Simulation summary

monoclinic K₄InI₃Br₂ (C2/m, monoclinic), +3% strain along [010], no Poisson relaxation
functional: SevenNet-l3i5+D3(BJ) (machine-learned potential)
strain energy per atom: 3.460 meV/atom
tension-positive uniaxial stress: 0.864 GPa

monoclinic ScGaN₂ (P2/m, monoclinic), (100) plane strained biaxially by +1.2%
functional: r²SCAN
strain energy per atom: 4.128 meV/atom
mean biaxial stress (tension positive): 5.143 GPa

rhombohedral H₃SBr (R3m, rhombohedral), [11̄00] axis strained uniaxially by +1.5%
functional: r2SCAN+D4
strain energy per atom: 0.234 meV/atom
tension-positive uniaxial stress: 0.344 GPa

cubic LiScNiSi (F4̄3m, cubic), +2.4% biaxial strain parallel to (001), zero out-of-plane strain
functional: BLYP
strain energy per atom: 11.22 meV/atom
mean biaxial stress (tension positive): 5.182 GPa

orthorhombic CdZnHg₂STe₃ (Amm2, orthorhombic), (001) plane strained biaxially by -2.4%
functional: PET-OMat-S (machine-learned potential)
strain energy per atom: 5.003 meV/atom
mean biaxial stress (tension positive): -1.060 GPa

rhombohedral Bi₂S₃ (bismuth sulfide) (R3̄c, rhombohedral), [0001] axis strained uniaxially by +1.6%
functional: PBEsol
strain energy per atom: 0.579 meV/atom
tension-positive uniaxial stress: 0.437 GPa

alpha-strontium metasilicate (C2/c, monoclinic), +1.6% biaxial strain parallel to (100), zero out-of-plane strain
functional: PET-OMAD-S (machine-learned potential)
strain energy per atom: 4.246 meV/atom
mean biaxial stress (tension positive): 2.761 GPa

trigonal SiC (silicon carbide) (P3m1, trigonal), +3% strain along [112̄0], no Poisson relaxation
functional: AM05
strain energy per atom: 13.71 meV/atom
tension-positive uniaxial stress: 13.88 GPa

tetragonal Ag₂CdGeS₄ (I4̄, tetragonal), (001) plane strained biaxially by +1.5%
functional: MACE-MPA-0 (machine-learned potential)
strain energy per atom: 1.298 meV/atom
mean biaxial stress (tension positive): 0.581 GPa

orthorhombic GaAl₂N₃ (Imm2, orthorhombic), +1.5% strain along [001], no Poisson relaxation
functional: PBEsol
strain energy per atom: 2.048 meV/atom
tension-positive uniaxial stress: 4.176 GPa

hexagonal CaS (calcium sulfide) (P6₃/mmc, hexagonal), +1% strain along [112̄0], no Poisson relaxation
functional: r²SCAN
strain energy per atom: 0.692 meV/atom
tension-positive uniaxial stress: 1.075 GPa

CaMg5As4 (P-3m1), -4.5% biaxial strain in the (10-10) plane
functional: r2SCAN-L
strain energy per atom: 32.03 meV/atom
mean biaxial stress (tension positive): -5.544 GPa

triclinic SeS (selenium monosulfide) (P1, triclinic), +3% biaxial strain parallel to (010), zero out-of-plane strain
functional: rVV10
remark: doubtful: it relaxed to a cell whose proportions differ from the given one's by over 8%
strain energy per atom: 10.91 meV/atom
mean biaxial stress (tension positive): 2.162 GPa

tetragonal Ta₂Si₃C₄Ge (I4̄m2, tetragonal), (110) plane strained biaxially by -3%
functional: PET-OMat-S (machine-learned potential)
strain energy per atom: 12.70 meV/atom
mean biaxial stress (tension positive): -5.110 GPa

cubic Ca₂Si (dicalcium silicide) (Fm3̄m, cubic), +4.5% strain along [001], no Poisson relaxation
functional: WC
strain energy per atom: 15.29 meV/atom
tension-positive uniaxial stress: 3.596 GPa

tetragonal Sr₂Ca₂Bi₂S (I4/mmm, tetragonal), [001] axis strained uniaxially by -3%
functional: AM05
strain energy per atom: 8.084 meV/atom
tension-positive uniaxial stress: -2.660 GPa

NaLi2BiBr6 (R-3), +0.75% biaxial strain in the (0001) plane
functional: PBEsol+D3
strain energy per atom: 0.430 meV/atom
mean biaxial stress (tension positive): 0.332 GPa

trigonal Pb₂CdI₆ (P3̄1m, trigonal), (0001) plane strained biaxially by -1.5%
functional: r2SCAN+D3(BJ)
strain energy per atom: 2.051 meV/atom
mean biaxial stress (tension positive): -0.541 GPa

rhombohedral InAlN₂ (R3̄m, rhombohedral), +1.6% biaxial strain parallel to (112̄0), zero out-of-plane strain
functional: LDA
strain energy per atom: 8.831 meV/atom
mean biaxial stress (tension positive): 8.218 GPa

tetragonal Cd₂GeSe₄ (I4̄2m, tetragonal), (001) plane strained biaxially by +2.4%
functional: PBEsol
strain energy per atom: 2.434 meV/atom
mean biaxial stress (tension positive): 0.599 GPa

tetragonal BaO2 (I4/mmm), +1.5% uniaxial strain along [110], other dimensions held
functional: r²SCAN
strain energy per atom: 1.367 meV/atom
tension-positive uniaxial stress: 2.151 GPa

rhombohedral InGaAl₂N₄ (R3̄m, rhombohedral), -3% strain along [0001], no Poisson relaxation
functional: r²SCAN
strain energy per atom: 16.21 meV/atom
tension-positive uniaxial stress: -17.81 GPa

tetragonal Nb₃Te₂ (I4/mmm, tetragonal), (001) plane strained biaxially by +2%
functional: r2SCAN+D3(BJ)
remark: doubtful
strain energy per atom: 14.76 meV/atom

hexagonal delafossite YCuO₂, [0001] axis strained uniaxially by -0.8%
functional: r2SCAN+D3(BJ)-ATM
strain energy per atom: 0.679 meV/atom
tension-positive uniaxial stress: -1.780 GPa